monoclinic gallium sesquioxide, C atom occupying an O lattice site complexed with an O vacancy (CO–VO), at O sites with 3 Ga neighbors (average 1.91 Å) and 4 Ga neighbors (average 2.01 Å), spin moment 0 μB in the 0 charge state and 1 μB in the -1 charge state by DD-r2SCAN (remark: one charge is never the lowest (negative U)) -> generalized coordinate change ΔQ, charge states 0/-1 9.39 amu^½ Å, largest shift in atomic position between the relaxed 0 and -1 charge states 1.06 angstrom
Zr-substituted α-Ga2O3 (R-3c) ([Zr] = 2.6×10²¹ cm⁻³, 6.25% of Ga sites), periodic charge-neutral doping, pristine r2SCAN lattice constants, SOC not included by DFT-r2SCAN (remark: not checked against measurements) -> unfolded spectral weight at the Fermi wave vector kF 58 %, Zr-derived fraction of the band at the Fermi level EF 23 %, contribution of the replaced host atom to the band at the Fermi surface before doping 3.2 %
e + BCl2(NC4H8) → NC4H8 + BCl2+ + 2e (dissociative ionization, gas phase), ligand: pyrrolidino by B2GP-PLYP-D3(BJ)//ωB97X-D3(BJ) (remark: not checked against measurements) -> reaction threshold energy from thermochemistry at 0 K 12.70 eV
AlH2* → AlH* + H* on Al/Cu-terminated θ-CuAl2(101) by rev-vdW-DF2 -> TS Al···H distance (bond cleavage) 2.24 angstrom, abs(ν_imag) at the TS, rigid slab 605 cm⁻¹, net Bader charge on the adsorbate in the activated complex -0.22 e, ZPE(TS) − ZPE(reactant state) -0.06 eV
Ge(100)-(2×1) with 0.5 ML SH and 0.5 ML H (one of each on every dimer, SH all on one side of the row), band of the symmetric C-H stretch of CH3 bonded to Si (3 modes per cell) at the reacting site after the step S-H* + SiMe3(NMe2) → S-SiMe3* + HNMe2, cell area 1.3 nm² by DFT-PBEsol (remark: not checked against measurements; the product may have lower forms; rough, from few k-points) -> sum of the two in-plane components of the infrared intensity per cell 13 km/mol
gas-phase reaction SiH(CH3)3 + PH3 → CH3Si(CH3)2PH2 + H2 by transition-state theory with Eckart tunneling on ωB97M-V//ωB97X-D3(BJ) (remark: this method missed its lab check on rates) -> log10 k_HPL at 100 °C (k in cm³/molecule/s) -48.7, log10 k_HPL at 200 °C (k in cm³/molecule/s) -41.5, log10 k_HPL at 300 °C (k in cm³/molecule/s) -36.6, log10 k_HPL at 400 °C (k in cm³/molecule/s) -33.0
TiN(001)/a-SiO2/TiN(001) stack with 1.7 extra O atoms per nm², O atom (bonded to 1 Si at 1.61 Å and 1 Ti at 1.96 Å with an angle of 130°; 2.4 Å from the defect's centre; 2.0 Å into the amorphous SiO2 from the electrode's outer plane) at an O vacancy (2.0 Å into the amorphous SiO2 from the electrode's outer plane) in a stack by DFT-r2SCAN (remark: one small model of the interface) -> Bader partial charge q of oxygen (ground state) -1.49 e, increase in electron population on the core-hole atom from states within about 1 eV of the Fermi energy -0.02
interstitial O near the interface of amorphous Al2O3 on bixbyite In2O3(001), 0.0 Å into the amorphous Al2O3 from interface 2, bonded to 2 Al + 1 O at charge +2, bonded to 4 In at charge -2 by DFT-HSE06 (remark: one site in one model; the defect moves or rebonds away from this site; its depth differs with its charge; this method missed its lab check) -> effective correlation energy U (negative for negative-U behavior), charge state -1 -1.03 eV